Calculated properties

r²SCAN+rVV10 on rescaled r²SCAN geometries predicts that interstitial N in VSi2 (space group P6222) (most stable site, N next to 2 Si and 3 V, N taken from NH3 with release of H2) (remark: not checked against measurements) has an energy of solution ΔE_sol (ZPE not included) of 2.65 eV and a solution energy including r2SCAN zero-point energy of 2.25 eV.
G0W0@ωB97X-D3(BJ)//ωB97X-D3(BJ) gives gaseous Sb(SiMe3)3 (name: tris(trimethylsilyl)antimony) a BE of occupied level 1 (levels counted from the highest, degeneracies grouped) of 7.7 eV.
RPBE predicts that cobalt at the coincidence-lattice interface between the (111) face of Ir and the (0001) face of Ti (A = 1.02 nm² per solute, coincidence lattice of 16:13 surface meshes, azimuthal rotation 13.9°, Ti strained by 2.7% and 2.7%) (remark: not checked against measurements; an idealized interface, with no sites tried inside the Ti; the interface's composition is only metastable; a lower structure may exist) has an E_seg at the most favorable segregation site, relative to a substitutional site in bulk Ir (negative if bound) of -0.15 eV.
r²SCAN+rVV10 predicts that the reaction Cl* + H* → HCl (ligand's removal by adsorbed hydrogen; following HCl → Cl* + H*) on clean copper (111) surface (A = 0.88 nm² per surface cell) (remark: not checked against measurements) has an E_act of 1.57 eV, a reverse barrier from the adsorbed products of 0.14 eV and an overall barrier height, largest energy difference between any state and a later, higher one, counting desorption of 1.67 eV.
HSE gives a defect pair of a H interstitial defect and a substitutional Zn impurity at the Sn site (H_i–Zn_Sn) in cassiterite (SnO2) (most favourable atomic arrangement for each defect charge) (remark: the supercell may bias an open shell's anisotropy; not checked against measurements) a change in defect formation energy at -1.5% volumetric strain under hydrostatic deformation, charge state 0 of 74 meV, a change in defect formation energy at +1.5% volumetric strain under hydrostatic deformation, charge state 0 of -82 meV, a ΔE_form (-2% biaxial strain, (001) plane, q = 0) of 168 meV, a ΔE_form (+2% biaxial strain, (001) plane, q = 0) of -210 meV, a change in defect formation energy at -1% strain under uniaxial stress along [100] for charge state 0, most favorable orientation of 13 meV and a change in defect formation energy at +1% strain under uniaxial stress along [100] for charge state 0, most favorable orientation of -26 meV.
LAK on r²SCAN geometries gives a Ga atom (with a share of the trapped electrons; neighbours O at 1.87, 1.90 and 1.93 Å; nearest metal Zn at 2.69 Å; 1.65 Å from the defect) at an O vacancy (charge 0; the missing O was bonded to 1 In, 1 Ga and 1 Zn; nearest metals Ga at 1.7 Å, Zn at 1.7 Å, In at 2.2 Å, In at 3.0 Å and Zn at 3.3 Å) in amorphous InGaZnO_x (In/Ga/Zn molar ratio 2/1/3) (remark: such values missed their lab check; a learned potential made the glass) a ⁷¹Ga quadrupolar coupling constant C_Q of -17.7 MHz and an electric field gradient asymmetry parameter of 0.79.
harmonic transition-state theory on RPBE//rev-vdW-DF2 gives the reaction HCOOH* → CHOH* + O* on Mo(321) precovered with 2.7 CH2CHCH2 per nm² (1.11 nm² cell) (remark: any barrier to entering the layer is left out) a log₁₀ of the reaction probability per gas-surface collision at 300 °C, without blocking by the layer of -3.0.
RPBE//rev-vdW-DF2 predicts that the reaction Al(iPr-amd)* → Al* + iPr-amd* on Al-terminated NiAl(100) (iPr-amd: N,N'-diisopropylacetamidinate) has an activation barrier relative to the adsorbed reactant of 0.25 eV.
RPBE on r²SCAN geometries gives Be diffusion by exchange with a vacancy in HfN (hafnium nitride) (space group Fm-3m) (on the Hf sublattice, in a pair with one Hf vacancy) (remark: not checked against measurements) a vacancy–solute binding energy, positive for attraction of 0.36 eV.
r²SCAN+rVV10 predicts that a freestanding Hf0.5Zr0.5O2 membrane with (110) faces and 8 cation layers, derived from the monoclinic P21/c polymorph (interleaved Hf and Zr planes, top and bottom surfaces each with 1 NH3 adsorbed per 38 Å² cell) (remark: the same calculation in HSE06 missed its lab check; sensitive to the arrangement of H; the k-mesh can miss a band edge) has a bulk-based ionization potential (IP) of the surface with higher E_vac of 4.94 eV and a bulk-referenced IP of the surface with the lower vacuum energy of 4.77 eV.
transition-state theory on rev-vdW-DF2 with r²SCAN+rVV10's prefactor gives an isolated Cr adatom on a 1T-SnS2 monolayer (remark: the same calculation in r2SCAN+rVV10 missed its lab check on barriers; a closer site of lower spin may have been missed; the program warned about an electronic state) a k_hop per path along the easiest direction (T = 25 °C) of 2.2e-09 s⁻¹, a k_hop per path along the easiest direction (T = 100 °C) of 5.1e-05 s⁻¹, a k_hop per path along the easiest direction (T = 250 °C) of 5.0 s⁻¹ and a k_hop per path along the easiest direction (T = 400 °C) of 2900 s⁻¹.
rev-vdW-DF2 gives an adlayer of NiCp on Ni/Si-terminated NiSi(010) (axes b < a < c) (in-plane cell area 1.73 nm²) a work function Φ at 2.3 nm⁻² of 4.12 eV, an adsorbate Bader charge, averaged over the adlayer, at 2.3 adsorbates/nm² of -0.46 e, a work function Φ at 2.9 nm⁻² of 4.09 eV, an adsorbate Bader charge, averaged over the adlayer, at 2.9 adsorbates/nm² of -0.45 e, a work function Φ at 3.5 nm⁻² of 4.21 eV and an adsorbate Bader charge, averaged over the adlayer, at 3.5 adsorbates/nm² of -0.42 e.
r²SCAN predicts that a freestanding (112) thin film (t = 1.13 nm) of NbAs (niobium arsenide) (space group I41md) (asymmetric slab of 10 atomic layers, ordered F adlayer of 3.2 atoms/nm² on the Nb-terminated top surface, T = 300 K, transport along [1-10], projected onto atomic spheres) (remark: magnetic here, unlike the bulk, perhaps spuriously; functionals differ widely on its moments; very sensitive to the Fermi level) has a ballistic conductance fraction on the F adatoms of 0.8 %, a fraction of the ballistic conductance carried by layer 1 from the top (Nb) of 34.6 %, a fraction of the ballistic conductance carried by layer 2 from the top (As) of 4.7 %, a fraction of the ballistic conductance carried by layer 3 from the top (Nb) of 9.9 %, a fraction of the ballistic conductance carried by layer 4 from the top (As) of 1.0 % and a fraction of the ballistic conductance carried by layer 5 from the top (Nb) of 8.5 %.
r²SCAN gives a defect pair of a substitutional F impurity at the C site and a C-on-Si antisite (F_C–C_Si) in 4H-SiC (space group P63mc) (occupying the hexagonal Si and quasi-cubic (k) C sites, and after gaining an electron the hexagonal C and hexagonal Si sites, net magnetization 1 μB in charge state -2 and 0 μB in charge state -3, metastable in charge state -3) (remark: one charge is never the lowest (negative U); one charge would lose its carrier to a band; such values missed their lab check) a ΔE_rel at q = -2, initial geometry q = -3 of 0.32 eV, a Huang–Rhys factor S for relaxation in charge state -2 from the geometry of charge state -3 of 7.0, an effective vibrational quantum ħΩ at charge -2 along the generalized coordinate Q between charge states -2 and -3 of 38 meV, a ΔE_rel at q = -3, initial geometry q = -2 of 0.41 eV, a Huang–Rhys factor S for relaxation in charge state -3 from the geometry of charge state -2 of 9.3 and an effective vibrational quantum ħΩ at charge -3 along the generalized coordinate Q between charge states -2 and -3 of 37 meV.
r²SCAN molecular dynamics predicts that the recoil ejection of O from the surface of m-ZrO2(001) (bare, reconstructed) (O atom 1.62 Å below the topmost atom, with 3 O-Zr bonds to the surface, recoil along the outward surface normal, 1.07 nm² cell, 0 K) (remark: not checked against measurements) has an outward E_kin of O after escape (estimate for 12.44 eV recoil) of 0.14 eV and an outward E_kin of O after escape (estimate for 13.71 eV recoil) of 2.05 eV.
HSE predicts that a defect pair of a substitutional Al impurity at the Si site and a substitutional Al impurity at the Si site (Al_Si–Al_Si) in zircon-type ZrSiO4 (charge -1, spin 1/2, about Cs symmetry, nucleus: O with 1 Al at 1.81 Å and 2 Zr at 2.22 to 2.34 Å, with the most spin) (remark: this charge is never the stable one) has a smallest-magnitude principal value of the ¹⁷O hyperfine tensor of 75.6 MHz, an intermediate-magnitude principal value of the ¹⁷O hyperfine tensor of 77.8 MHz, a principal component of A(¹⁷O) with the largest absolute value of -292 MHz and an A_iso^core(¹⁷O) of 104 MHz.